tetragonal AlAgSe2 (space group P-4m2, #115) (ε_biax = +3% in the (001) plane) was studied in r2SCAN+D3(BJ), where its strain energy equals 8.291 meV atom⁻¹ and its mean in-plane stress σ∥ (positive = tensile) equals 1.807 GPa.
Within r2SCAN+D3(BJ), rhombohedral V2CAs2 (space group R-3m, #166) (ε_biax = -1.5% in the (0001) plane) is found to have a strain energy of 6.333 meV atom⁻¹ and a mean in-plane stress σ∥ (positive = tensile) of -4.644 GPa.
Within DFT (PBEsol), alpha-CdP2 (ε_biax = +2% in the (100) plane) is found to have a calculated Eg of 1.27 eV. As measured, unstrained CdP2 (phase not stated) has a band gap of 2.02 eV.
Within DFT (LDA), Co4PtPd2Ni3 (space group P4mm) (remark: doubtful: it includes the strain energy of another functional's geometry) is found to have an E_form of 0.08 eV atom⁻¹.
Within DFT (r2SCAN), tetragonal Ni4Fe3Si (space group I4/mmm, #139) is found to have an E_form of -0.20 eV atom⁻¹.
Within DFT (PBEsol), Rh5Al3 (space group Cmmm) (+1% biaxial strain in the (001) plane, other dimensions held) is found to have a density of states N(E) averaged over approximately EF ± 0.2 eV of 0.660 states/eV per atom, a strain energy of 3.883 meV atom⁻¹ and a mean in-plane stress σ∥ (positive = tensile) of 4.750 GPa.
FeB-type TiB (uniaxial [100] strain of +3%) was studied in DFT (r2SCAN), where its density of states N(E) averaged over approximately EF ± 0.2 eV equals 0.460 states/eV per atom, its strain energy equals 11.44 meV atom⁻¹ and its tension-positive uniaxial stress equals 11.46 GPa.
tetragonal PdSi3P4 (space group I-42m, #121) was studied in SG4, where its calculated Eg equals 0.23 eV.
Within LAK, trigonal ZnCdMg2S4 (space group P3m1, #156) is found to have a hole effective mass (harmonic mean over directions) of 0.741 m0.
rhombohedral Sb4SSe3Te2 (space group R3m, #160) (ε_biax = -1% in the (0001) plane) was studied in rev-vdW-DF2 (remark: doubtful: the gap is so narrow that the bands may be inverted), where its conduction-band effective mass equals 0.44 m0.
monoclinic RuO4 (space group C2/c, #15) (ε_biax = +2% in the (001) plane) was studied in HSE06+D3, where its length of lattice vector a equals 9.591 angstrom, its cell parameter along the b axis equals 4.607 angstrom, its lattice parameter c equals 8.578 angstrom, its D_calc equals 3.246 g/cm^3, its average distance from each atom to its closest neighbor equals 1.670 angstrom and its shortest bond length from O to its first coordination sphere equals 1.670 angstrom. When unstrained RuO4 (monoclinic, C2/c) is measured, the density is 3.29 g/cm³ (298 K).
Within HSE03, InAl2GaSb3As (space group Pm) is found to have a calculated Eg of 0.00 eV.
tetragonal Co4MnTiSi2 (space group P4/nmm, #129) was studied in AM05, where its total magnetic moment per atom equals 0.85 μ_B/atom.
monoclinic CuNaH2S2 (space group Pm, #6) was studied in PBE0, where its calculated minimum direct band gap equals 3.689 eV.
Fe4STe3 (space group P4mm) (+3% biaxial strain in the (001) plane) was studied in DFT (LDA), where its total magnetic moment per atom equals 0.57 μ_B/atom.
trigonal Hf3TeS5 (space group P31m, #157) was studied in PET-OMAD-S+D3(BJ) (machine-learned potential), where its B0 equals 43 GPa.
tetragonal GaLu4Cd3 (space group P4/mmm, #123) was studied in DFT (PBEsol), where its E_form equals -0.37 eV atom⁻¹.
Within optB88-vdW, Co3PtN (space group P-4m2) (remark: not the ground state) is found to have a density of states N(E) averaged over approximately EF ± 0.4 eV of 1.688 states/eV per atom and a max. atomic spin moment ms of 0.969 μ_B.
MoPd3 (space group P63/mmc) was studied in DFT (PBEsol) (remark: without LO-TO splitting), where its maximum zone-center phonon frequency (no LO-TO splitting) equals 236 cm-1.
trigonal NbZrHf2S8 (space group P3m1, #156) was studied in r2SCAN+D3(BJ), where its length of lattice vector a equals 3.573 angstrom, its lattice parameter c equals 23.40 angstrom, its D_calc equals 5.119 g/cm^3, its average distance from each atom to its closest neighbor equals 2.526 angstrom, its shortest bond length from Zr to its first coordination sphere equals 2.542 angstrom and its d_max from Zr to its first coordination shell equals 2.543 angstrom.
Within DD-PBE0, AlAu3O6 (space group P-1) is found to have a calculated Eg of 2.02 eV.
triclinic Ir2Cu2Ag2Ni (space group P1, #1) (Cm chemical order, 46% hetero-pairs) was studied in DFT (PBEsol), where its E − E(Cm order, 82% unlike pairs) equals -98.80 meV atom⁻¹.
orthorhombic Al4Co4TaTi3 (space group Pmm2, #25) was studied in EAM (force field) (remark: doubtful: it relaxed to a cell whose proportions differ from the given one's by over 8%), where its volume equals 15.0 A^3/atom.
α-SnSe (space group Pnma) (+3.38% shear strain between [010] and [001]) was studied in r2SCANh, where its calculated minimum direct band gap equals 1.541 eV. When unstrained SnSe (orthorhombic, Pnma) is measured, the smallest direct gap is 1.2 eV (300 K).
Within DFT (LDA), orthorhombic AgH2OCl (space group Pmma, #51) (ε_biax = +1% in the (001) plane) is found to have a calculated minimum direct band gap of 1.413 eV.
Within r2SCAN+D3(BJ), monoclinic C10H4Bi2S2 (space group P21/c, #14) (ε_biax = +1% in the (001) plane) is found to have a length of lattice vector a of 3.565 angstrom, a cell parameter along the b axis of 9.055 angstrom, a lattice parameter c of 16.22 angstrom, a D_calc of 3.884 g/cm^3, an average distance from each atom to its closest neighbor of 1.384 angstrom and a shortest bond length from S to its first coordination sphere of 1.708 angstrom.
Within DFT (PBEsol), 2H delafossite CrCuO2 is found to have a calculated Eg of 0.96 eV. In the lab, CrCuO2 (R-3m) shows a band gap of 3.2 eV.
Within PBEsol+DMFT, TiCoSi (space group Pnma) is found to have a maximum PM-phase persistent d-shell moment of 0.149 μ_B, a largest unscreened (instantaneous) d-shell local moment of 1.615 μ_B and a m*/m_band of 1.252.
Within DFT (PBEsol), tetragonal Na2BeGeO4 (space group I-4, #82) (same cell size and shape as BeAg2GeO4) is found to have a Hill-averaged shear modulus GH of 43.32 GPa, a Young's modulus (Voigt–Reuss–Hill average) of 110.3 GPa, a single-crystal elastic constant C11 of 153.8 GPa, a single-crystal elastic constant C12 of 46.98 GPa and a single-crystal elastic constant C13 of 64.78 GPa.
Within MACE-MPA-0 (machine-learned potential), ZnHfO3 (space group R-3) is found to have a Hill-averaged shear modulus GH of 24.78 GPa, a Young's modulus (Voigt–Reuss–Hill average) of 70.52 GPa, a single-crystal elastic constant C11 of 268.1 GPa, a single-crystal elastic constant C12 of 148.4 GPa, a single-crystal elastic constant C13 of 89.88 GPa and a single-crystal elastic constant C33 of 212.3 GPa.
Within MACE-MPA-0 (machine-learned potential), orthorhombic In2Fe (space group Fddd, #70) (remark: not the ground state) is found to have a lowest optical-branch frequency at the BZ center (negative for an imaginary mode) of -76.09 cm-1.
tetragonal Fe4LaCaGe4 (space group P4/mmm, #123) was studied in DFT (PBEsol), where its volume equals 16.4 A^3/atom.